DFT results

Within DFT-r2SCAN, Y2Co2Ag (Cmmm, orthorhombic) is found to have an average spin moment per Co atom including induced moments of 1.03 μ_B. BiAsN (Cm, monoclinic) was studied in r²SCAN shifted to the HSE06 gap + SOC, where its refractive index along c* at a wavelength of 589 nm equals 3.04, its RI at 589 nm (along b) equals 4.25 and its RI at 589 nm (along a) equals 4.28.